Simulation summary

Calculations on orthorhombic LaInO3(100) with a cubic ScF3(110) overlayer with r2SCAN+rVV10 yield a W_sep of 2.09 J/m2, a shortest interfacial contact distance of 1.97 angstrom and an interface dipole of 2.76 eV. With r2SCAN+rVV10, we obtain for monoclinic LuNbO4(010) with an orthorhombic Cd2GeAs4(001) overlayer a W_sep of 0.445 J/m2, a shortest interfacial contact distance of 3.03 angstrom and an interface dipole of -0.525 eV. Calculations on tetragonal SrS2(112) with a cubic Ca3SnO(110) overlayer with r2SCAN+rVV10 yield a W_sep of 1.63 J/m2, a shortest interfacial contact distance of 2.59 angstrom and an interface dipole of -0.710 eV. With r2SCAN+rVV10, we obtain for hexagonal Si3N4(10-10) with a γ′-Cu3Al(021) overlayer (remark: this method failed a lab check: work of separation) a W_sep of 2.10 J/m2. Calculations on zircon-type HfSiO4(101) with a tetragonal InGaSb2(100) [zincblende (110)] overlayer with r2SCAN+rVV10 yield a W_sep of 0.555 J/m2, a shortest interfacial contact distance of 2.34 angstrom and an interface dipole of 0.816 eV. Calculations on cubic CaO(100) with a rhombohedral GaF3(10-14) overlayer with r2SCAN+rVV10 yield a W_sep of 0.760 J/m2, a shortest interfacial contact distance of 1.84 angstrom and an interface dipole of 2.86 eV. With r2SCAN+rVV10, we obtain for cubic Ca(100) with a bcc V(110) overlayer, fit 2 a W_sep of 2.02 J/m2, a shortest interfacial contact distance of 2.91 angstrom and a contact potential difference Φ(V) − Φ(Ca) of 2.02 eV. Calculations on rhombohedral Y2C(0001) with a hexagonal Dy(0001) overlayer with r2SCAN+rVV10 yield a W_sep of 2.15 J/m2, a shortest interfacial contact distance of 3.83 angstrom and a contact potential difference Φ(Dy) − Φ(Y2C) of -0.661 eV. Calculations on cubic MgS(100) with a tetragonal InGaP2(001) [zincblende (100)] overlayer with r2SCAN+rVV10 yield a W_sep of 0.423 J/m2, a shortest interfacial contact distance of 2.45 angstrom and an interface dipole of 1.20 eV. Calculations on hexagonal ZnO(10-10) with a monoclinic BiVO4(11-1) overlayer with r2SCAN+rVV10 yield a W_sep of 0.913 J/m2, a shortest interfacial contact distance of 1.99 angstrom and an interface dipole of -0.546 eV. Calculations on Fm-3m ZrC(100) on P6222 NbSi2(0001), fit 2 with r2SCAN+rVV10 yield a W_sep of 2.49 J/m2, a shortest interfacial contact distance of 1.93 angstrom and a contact potential difference Φ(ZrC) − Φ(NbSi2) of 0.0130 eV. Calculations on cubic TaN(100) with a rhombohedral Sb(0001) overlayer with r2SCAN+rVV10 yield a W_sep of 0.891 J/m2, a shortest interfacial contact distance of 2.84 angstrom and a contact potential difference Φ(Sb) − Φ(TaN) of 1.13 eV.